DFT results

[r2SCAN+rVV10//rev-vdW-DF2] cyclo[C(C(C)(CH3))CHCHC(CH3)CHCH]_ad + O_ad → cyclo[C(C(C)(CH3))CHCHC(CH2)CHCH]_ad + OH_ad on the (0001) surface of Ru (remark: not checked against measurements): reaction energy at infinite separation of the adsorbed species = 0.40 eV
[rev-vdW-DF2] bimolecular surface reaction of Al(CH3)3 and MoO2Br2 adsorbates to Al(CH3)3Br and MoO2Br adsorbates on the (110) face of molybdenum (remark: this method puts whole depositions too far uphill; an adsorbate has partly split; a pose with a barely broken bond is lower): reaction energy at infinite separation of the adsorbed species = 1.04 eV